Calculations on Li₂TeIBr₅ (Cm) with HSE06+D3 yield an average distance d_avg from I to the 3 nearest atoms of 2.975 Å and an average distance d_avg from Br to the 3 nearest atoms of 2.730 Å. Calculations on the titanium mercury iodide Ti₂HgI₄ (C2/m) with r²SCAN yield an average distance d_avg from I to the 3 nearest atoms of 2.871 Å.